Simulation summary

According to a collision-limit estimate on r2SCAN-D4//PBE0-D3(BJ), the gas-phase reaction WCl5(NCO) → WCl5 + NCO (remark: not checked against measurements; spin-orbit coupling is treated only roughly) has a log10 of the upper limit to the high-pressure-limit rate constant (s⁻¹) at 200 °C of -11.1, a log10 of the upper limit to the high-pressure-limit rate constant (s⁻¹) at 300 °C of -5.9 and a log10 of the upper limit to the high-pressure-limit rate constant (s⁻¹) at 400 °C of -2.2. According to transition-state theory on rev-vdW-DF2//r2SCAN+rVV10, the reaction O-H* + SiH2(NEt2)2 → O-SiH(NEt2)2* + H2 (first ligand exchange) on amorphous SiO$_2$ surface with 4.1 OH groups per square nanometer (1.45 nm² cell) (remark: r2SCAN+rVV10 missed its lab check on barriers; one patch of a glass that a learned potential made) has a log10 of the first-order rate constant in s⁻¹ for barrier crossing from the adsorbed state at 100 °C of -4.8, a log10 of the first-order rate constant in s⁻¹ for barrier crossing from the adsorbed state at 200 °C of -1.2, a log10 of the first-order rate constant in s⁻¹ for barrier crossing from the adsorbed state at 300 °C of 1.1 and a log10 of the first-order rate constant in s⁻¹ for barrier crossing from the adsorbed state at 400 °C of 2.8. At the PBE0-D3(BJ)//ωB97X-D3(BJ) level, the gas-phase ion-pair formation e⁻ + InH3(NCMe) → InH2(NCMe)⁺ + H⁻ + e⁻ (NCMe: acetonitrile) (remark: not checked against measurements) shows a thermodynamic threshold energy at 0 K of 7.77 eV. According to r2SCAN+rVV10, the reaction B-O + H2O → B-OH + H-O of one molecule with one B-O bond in boron-doped amorphous silica (4 B per 15 Si, Si$_{30}$B$_8$O$_{72}$ supercell) (at one 1.37 Å bond picked as typical, with the attacked B bonded to 3 O, and the leaving O to 1 B and 1 Si at an angle of 130° to the bond) (remark: this method missed its lab check on reaction energies; the glass is a bond-switching model) has a Gibbs free energy of reaction at 25 °C with each gas at 1 bar of 0.19 eV, a Gibbs free energy of reaction at 400 °C with each gas at 1 bar of 0.79 eV and a Gibbs free energy of reaction at 900 °C with each gas at 1 bar of 1.54 eV. At the CCSD(T)//ωB97X-D3(BJ) level, dissociative electron attachment to gas-phase TiCl$_3$I yielding TiCl$_3$⁻ + I (remark: not checked against measurements; some of this molecule's thresholds have a large triples correction) shows a thermodynamic threshold energy at 0 K of 0.53 eV. At the HSE06 on r2SCAN geometries level, an In atom (bonded to 4 O; to 5 O without the defect; 2.50 Å from the defect) at an O vacancy (charge 0; the missing O was bonded to 2 In and 1 Zn; nearest metals In at 1.8 Å, Zn at 2.1 Å, In at 2.5 Å, Ga at 3.1 Å and Ga at 3.6 Å) in low-density amorphous InGaZnO$_4$ (5.24 g/cm³) (remark: such values missed their lab check, which had only other elements; a learned potential made the glass) shows a ¹¹⁵In NQCC (C_Q) of -288 MHz. At the HISS level, a-Al$_2$O$_3$/a-SiO$_2$ interface with a nearby oxygen vacancy (1.4 Å into the amorphous SiO2 from interface 2, at a site bonded to 1 Al + 1 Si) (remark: one site in one model; not converged with the cell's size; the same calculation in HSE06 missed its lab check) shows a U_eff = E(q+1) + E(q−1) − 2E(q) at q = +1 of -1.41 eV. At the PBE0-D3(BJ) level, the gas-phase reaction Rh(thd)(C2H4)2 → Rh(thd)(C2H4) + C2H4 (thd: 2,2,6,6-tetramethyl-3,5-heptanedionato) (remark: not checked against measurements) shows a bond-breaking enthalpy at 298 K of 176.7 kJ/mol and a ΔS$_{rxn}$ at 298 K and 1 bar of 181 J/(mol K). According to detailed balance with unit sticking on r2SCAN+rVV10//rev-vdW-DF2, CH4 adsorbed on Si-terminated TiSi(210) (axes b < c < a) (remark: the same calculation in rev-vdW-DF2 missed its lab check on binding energies) has a log10 of the desorption rate constant in s⁻¹ at 200 °C of 11.5, a log10 of the desorption rate constant in s⁻¹ at 300 °C of 11.9 and a log10 of the desorption rate constant in s⁻¹ at 400 °C of 12.1. At the optB88-vdW//rev-vdW-DF2 level, the reaction CH3C(CH)OH* → CH2C(CH)OH* + H* on Cu(111) (remark: not checked against measurements) shows a ΔE of reaction with adsorbates at infinite separation of 0.73 eV. According to ωB97X-D3(BJ), the transition state for the gas-phase protolysis reaction MoO$_2$Cl$_2$ + H$_2$O$_2$ → MoO$_2$(OOH)Cl + HCl (singlet path) has an imaginary frequency magnitude of 702 1/cm and a Hirshfeld charge of the first reactant fragment of -0.07 e. At the transition-state theory on ωB97M-V//r2SCAN+rVV10 level, the reaction O-H* + SiMe3(NMe2) → O-SiMe3* + HNMe2 (SiMe3(NMe2) = (dimethylamino)trimethylsilane) on amorphous Al2O3 with 7.2 OH per nm² (1.11 nm² cell, gas at 10 Pa) (remark: r2SCAN+rVV10 missed its lab check on sticking probabilities; a higher saddle may lie on the way; one patch of a glass that a learned potential made; the saddle may be that of another motion; the slab has a lower form) shows an Arrhenius activation energy at 250 °C, relative to the adsorbed state of 0.88 eV, a log10 of the first-order rate constant for reaction of the adsorbed species, in s⁻¹, at 250 °C of 4.6, a lg(k$_{rev}$/s⁻¹), T = 250 °C of 12.9 and a base-10 logarithm of the reactive sticking coefficient, 250 °C of -4.5. At the PBEsol on r2SCAN geometries level, Mo migration by the vacancy mechanism in Al3Sc (Pm-3m) (on Al's site, paired with a vacancy of Al) (remark: the same calculation in r2SCAN missed its lab check) shows an extrinsic diffusion activation energy (fixed vacancy concentration) of 1.82 eV. According to scalar-relativistic PBE0, an isolated system of one neutral lithium atom and one neutral silicon atom (lowest electronic state found, relative to the separate atoms) (remark: not checked against measurements) has an interatomic potential at 0.25 Å of 697.0 eV, an interatomic potential at 0.3 Å of 500.0 eV, an interatomic potential at 0.35 Å of 370.4 eV, an interatomic potential at 0.4 Å of 276.4 eV, an interatomic potential at 0.45 Å of 207.0 eV and an interatomic potential at 0.5 Å of 156.0 eV. According to RPBE//rev-vdW-DF2, CCHC adsorbed on Ru(0001) already carrying 9.8 O adatoms per square nanometre (1.02 nm² cell) (remark: the same calculation in rev-vdW-DF2 missed its lab check on clean surfaces) has a formation energy w.r.t. CH$_4$(g) + H$_2$(g) of 5.60 eV and a ΔE$_{ads}$ relative to the clean surface (positive = weaker adsorption) of 1.30 eV. According to RPBE, CO adsorbed on bare TiN(100) (coverage 0.86 per nm², intact) (remark: the same calculation in r2SCAN+rVV10 missed its lab check; the program warned about an electronic state) has an E$_{slab}$+ads − E$_{slab}$ − E$_{ads}$,free of -0.51 eV. According to HISS, amorphous In-Al-Zn oxide (In:Al:Zn = 3:1:2) (remark: a learned potential made the glass; not checked against measurements; larger cells give narrower gaps) has a calculated band gap including tail states of 3.36 eV. At the r2SCAN + T-matrix and Boltzmann transport level, Cu incorporated on the C sublattice in 3C-SiC (charge +3, Cu relaxed off the site, like an interstitial beside a vacancy, no free-carrier scattering, 1e20 defects/cm³) (remark: this method missed its lab check on dopants that give free carriers; the defect's scattering is probably a little low) shows an avg. phonon-defect scattering rate (ΔIFC only, f = 2 THz) of 0.45 ns⁻¹, an avg. phonon-defect scattering rate (ΔIFC only, f = 3 THz) of 3.1 ns⁻¹, an avg. phonon-defect scattering rate (ΔIFC only, f = 4 THz) of 17 ns⁻¹, an avg. phonon-defect scattering rate (ΔIFC only, f = 6 THz) of 200 ns⁻¹, an avg. phonon-defect scattering rate (ΔIFC only, f = 8 THz) of 160 ns⁻¹ and an avg. phonon-defect scattering rate (ΔIFC only, f = 12 THz) of 130 ns⁻¹. At the r2SCAN with semicore states level, an O atom (bonded to 1 In and 2 Ga at 1.84 to 2.04 Å) in In-Ga-O in the amorphous phase (In:Ga at. ratio 1:2) (defect-free, quenched sample 1) (remark: such values missed their lab check; a learned potential made the glass) shows a ¹⁷O quadrupolar coupling constant C_Q of 4.65 MHz. At the scalar-relativistic r2SCAN level, an isolated pair of neutral I and Xe atoms (lowest electronic state found) shows an ε$_{HOMO}$(R = 0.8 Å) of -3.78 eV, an ε$_{HOMO}$(R = 0.9 Å) of -3.60 eV, an ε$_{HOMO}$(R = 1 Å) of -2.79 eV, an ε$_{HOMO}$(R = 1.1 Å) of -2.03 eV, an ε$_{HOMO}$(R = 1.2 Å) of -1.96 eV and an ε$_{HOMO}$(R = 1.3 Å) of -1.76 eV. At the r2SCAN+rVV10 level, the reaction Si-H* + ZrCl4 → Si-ZrCl3* + HCl (ligand exchange on a hydrogen-ended surface) on Si(100)-(2×1), with one H on each dimer atom (1.18 nm² cell) (remark: not checked against measurements) shows an activation barrier relative to the adsorbed state of 1.64 eV, an apparent activation energy (TS relative to the separated reactants) of 1.17 eV, a barrier for the back reaction of the adsorbed products of 0.20 eV and an energetic span δE, max(E$_j$ − E$_i$) with state j after state i, desorption included of 1.86 eV. According to DLPNO-CCSD(T)/CBS//B3LYP-D4 plus ωB97M-V/SMD solvation, the aqueous cleavage of the Si-C bond of Si(OH)3-CH=CH2 (a cluster model of a low-k film, as made or after a plasma) by HF (3 further explicit waters, etchant at 1 mol/L, associative path) (remark: this method missed its lab check) has a ΔG(separated reactants → reactant complex) at 25 °C of 24.7 kJ/mol, a Gibbs free energy difference ΔG at 25 °C of transition state 1 (Si-F formation accompanied by H transfer) with respect to the sum of the isolated reactants of 68.3 kJ/mol, a G$_{rel}$ of the intermediate (adduct, 25 °C, separated reactants as reference) of 64.4 kJ/mol, a relative free energy of TS2 at 25 °C (Si-C cleavage and H transfer, separated reactants taken as zero) of 143.9 kJ/mol and a ΔG of the product complex vs. separated reactants (25 °C) of -101.5 kJ/mol. According to PBEsol + dilute-defect thermodynamics with r2SCAN vibrations, a vacancy on the Zr sublattice in Zr$_4$Al$_3$ (P6/mmm, no. 191) (site of multiplicity 2 and symmetry -6m2) (remark: the same calculation in r2SCAN missed its lab check on diffusion in compounds) has a log10 of the equilibrium defect concentration per lattice site at 400 °C in the stoichiometric crystal of -26.7, a lg c$_d$ at thermal equilibrium, 400 °C, +0.2 at.% Al off stoichiometry, c$_d$ per lattice site of -23.8 and a lg c$_d$ at thermal equilibrium, 400 °C, +0.2 at.% Zr off stoichiometry, c$_d$ per lattice site of -29.7. At the transition-state theory on ωB97M-V//r2SCAN+rVV10 level, the reaction N-H* + HfCl4 → N-HfCl3* + HCl on amorphous Si$_3$N$_4$ surface with 4.3 NH$_2$ nm⁻² and 4.3 NH nm⁻² (1.16 nm² cell, gas at 10 Pa) (remark: r2SCAN+rVV10 missed its lab check on sticking probabilities; its edge-sharing tetrahedra may be unusually reactive; one patch of a glass that a learned potential made; the slab has a lower form) shows an Arrhenius activation energy at 250 °C, relative to the adsorbed state of 0.84 eV, a log10 of the first-order rate constant for reaction of the adsorbed species, in s⁻¹, at 250 °C of 3.9, a lg(k$_{rev}$/s⁻¹), T = 250 °C of 12.1 and a base-10 logarithm of the reactive sticking coefficient, 250 °C of 0.0. At the RPBE//rev-vdW-DF2 level, H$_2$O* on the Si-terminated RhSi(011) surface (MnP structure type, axes b < a < c) (remark: the same calculation in rev-vdW-DF2 missed its lab check) shows a chemisorption or physisorption energy (negative if bound) of -0.27 eV. At the rev-vdW-DF2 level, MoH2Cp adsorbed on Mo(321) shows a q$_{ads}$ (Bader) of -1.64 e, an adsorption-induced work function shift Δφ for a surface area of 1.11 nm² per adsorbate of -0.39 eV and a wavenumber of the stiffest harmonic adsorbate mode of 3071 1/cm. According to PBEsol on rescaled r2SCAN geometries, a free-standing [100] NW (diameter 0.6 nm) of CoSi$_2$ (Fm$\bar{3}$m, no. 225) (12 atoms per repeat, as Co4Si8) (remark: partly reconstructed from the ideal cut) has a largest local magnetic moment on any atom of 0.67 μ_B, a minimum atomic magnetic moment m$_{min}$ (negative when opposite to the largest moment) of -0.01 μ_B and a summed site magnetic moments Σm_i per 12-atom cell of 1.03 μ_B. According to PBEsol, ZrCo$_2$Si$_2$ (I4/mmm, no. 139) (r2SCAN structure) has a ballistic-limit conductance per cross-sectional area, current crossing the (001) plane of 0.765 ×10¹⁵ S/m², a ballistic-limit conductance per cross-sectional area, current crossing the (100) plane of 0.515 ×10¹⁵ S/m², a ballistic-limit conductance per cross-sectional area, current crossing the (110) plane of 0.502 ×10¹⁵ S/m², a ballistic-limit conductance per cross-sectional area, current crossing the (101) plane of 0.559 ×10¹⁵ S/m² and a ballistic-limit conductance per cross-sectional area, current crossing the (111) plane of 0.529 ×10¹⁵ S/m². According to PBEsol, t-phase Hf$_{0.25}$Zr$_{0.75}$O$_2$ (P42/nmc) with 3.12% Sr (cation-site basis) and 1.56% compensating O vacancies (O-site basis) (stress-free, one quasi-random Zr24Hf7SrO63 cell) (remark: not checked against measurements; the tetragonal cell is distorted, and is tetragonal only on average) has a minimum pseudocubic lattice parameter of 5.092 Å, an intermediate pseudo-cubic cell parameter of 5.093 Å and a longest edge of the pseudocubic cell of 5.156 Å. At the HISS level, V_O + 2 H near the m-HfO$_2$(001)/a-SiO$_2$ interface (0.5 Å into the monoclinic HfO2 from interface 2) (remark: one site in one model; a metastable level in HSE06; includes a wider rearrangement of the stack; the same calculation in HSE06 missed its lab check) shows a Fermi level above the monoclinic HfO$_2$ VBM at which charge states +1 and 0 have equal formation energy of 2.35 eV. According to scalar-relativistic MP2, an isolated system of one neutral hydrogen atom and one neutral copper atom (lowest electronic state found, classical scattering by the repulsive part of the potential, by centre-of-mass energy) (remark: not checked against measurements) has a transport cross section at 100 eV of 0.717 Å², a transport cross section at 300 eV of 0.341 Å², a transport cross section at 1000 eV of 0.125 Å² and a transport cross section at 3000 eV of 0.0379 Å². At the PBEsol level, non-polar orthorhombic (Pbcn) HfO2 with Si on 6.25% of the cation sites (clamped to the polar phase's (001) plane at 0% biaxial strain, in its own lowest orientation, one quasi-random Hf30Si2O64 cell) (remark: not checked against measurements) shows a minimum pseudocubic lattice parameter of 4.988 Å, an intermediate pseudo-cubic cell parameter of 5.265 Å and a longest edge of the pseudocubic cell of 5.520 Å.